Calculated properties

| Crystal | Space group | System | observed | Method | Result |
|---|---|---|---|---|---|
| BaCdPF | P4/nmm | - | - | r²SCAN+rVV10 | density 5.64 g/cm³; energy above competing phases -18 meV/atom; cohesive energy 4.06 eV/atom |
| calcite-type ZnCO3 | - | - | density = 4.43 g/cm³ (smithsonite, X-ray density) | r²SCAN | density 4.46 g/cm³; energy above competing phases -100 meV/atom; cohesive energy 5.10 eV/atom |
| InMo3Se3 | P63/m | - | - | r²SCAN | density 6.67 g/cm³; energy above competing phases -4 meV/atom; cohesive energy 4.36 eV/atom |
| BaAg3In3 | Pmmn | - | - | r²SCAN | density 7.75 g/cm³; energy above competing phases 26 meV/atom; cohesive energy 2.86 eV/atom; states at Fermi level 0.36 per eV per atom |
| Th2S3-type Ti2O3 | Pnma | - | Ti2O3 (trigonal, R-3c): density = 4.6 g/cm³ | r²SCAN+U | density 5.17 g/cm³; energy above competing phases 63 meV/atom |
| HfTiP | Pnma | - | - | r²SCAN | density 8.87 g/cm³; energy above competing phases -83 meV/atom; cohesive energy 6.02 eV/atom; states at Fermi level 0.72 per eV per atom |
| BeSO4 | I-4 | - | density = 2.443 g/cm³ (tetragonal, 298 K) | r²SCAN+rVV10 | density 2.59 g/cm³; energy above competing phases -174 meV/atom; cohesive energy 5.05 eV/atom |
| ZrTi4N | C2/c | - | - | GGA-PBEsol | density 5.29 g/cm³; energy above competing phases 49 meV/atom; states at Fermi level 0.76 per eV per atom |
| YCo2Ge2 | I4/mmm | - | - | r²SCAN | density 7.40 g/cm³; energy above competing phases -67 meV/atom; cohesive energy 4.82 eV/atom; states at Fermi level 0.49 per eV per atom |
| ErNiIn | P-62m | - | - | r²SCAN | density 9.72 g/cm³; energy above competing phases 6 meV/atom; states at Fermi level 0.83 per eV per atom |
| SrIn2O4 | Pnma | - | - | r²SCAN+rVV10 | density 6.88 g/cm³; energy above competing phases -80 meV/atom; cohesive energy 4.98 eV/atom |
| Hf2V2C3 | R-3m | - | - | r²SCAN | density 9.85 g/cm³; energy above competing phases 138 meV/atom; cohesive energy 7.14 eV/atom; states at Fermi level 0.37 per eV per atom |
| Tb2Au2Zn15 | R-3m | - | - | r²SCAN | density 9.32 g/cm³; energy above competing phases 2 meV/atom; states at Fermi level 0.31 per eV per atom |
| Y13Cd2 | P-1 | - | - | r²SCAN+rVV10 | density 4.93 g/cm³; energy above competing phases 61 meV/atom; cohesive energy 3.99 eV/atom; states at Fermi level 1.00 per eV per atom |
| TmOBr | P4/nmm | - | - | HSE06+D3 | density 7.85 g/cm³; energy above competing phases -90 meV/atom |
| MgFeSiO4 | Pnma | - | - | r²SCAN+U | density 3.83 g/cm³; energy above competing phases 2 meV/atom |
| Au32N | Pm-3m | no spin | - | r²SCAN | density 18.31 g/cm³; cohesive energy 3.33 eV/atom; states at Fermi level 0.309 per eV per atom |
| LaBr2F | Pnma | - | - | r²SCAN | density 4.52 g/cm³; energy above competing phases 72 meV/atom; cohesive energy 4.84 eV/atom |
| RuTeSe | P2_13 | - | - | r²SCAN+rVV10 | density 8.61 g/cm³; energy above competing phases 12 meV/atom; cohesive energy 4.44 eV/atom |
| YPd | Cmcm | - | - | r²SCAN | density 7.27 g/cm³; energy above competing phases -62 meV/atom; cohesive energy 5.03 eV/atom; states at Fermi level 0.65 per eV per atom |
| YScZr8N10 | P4/m | - | - | r²SCAN | density 6.83 g/cm³; energy above competing phases 21 meV/atom; cohesive energy 7.04 eV/atom; states at Fermi level 0.29 per eV per atom |
| ThCr2Si2-type LaIr2Si2 | - | - | - | r²SCAN | density 10.91 g/cm³; energy above competing phases -87 meV/atom; cohesive energy 6.62 eV/atom; states at Fermi level 0.31 per eV per atom |
| TlGe3SbTe5 | R3m | - | - | r²SCAN+rVV10 | density 6.69 g/cm³; energy above competing phases 26 meV/atom; cohesive energy 3.10 eV/atom |
| Ag2CdSnSe2S2 | C2 | - | - | r²SCAN+rVV10 | density 5.39 g/cm³; energy above competing phases 20 meV/atom; cohesive energy 3.23 eV/atom |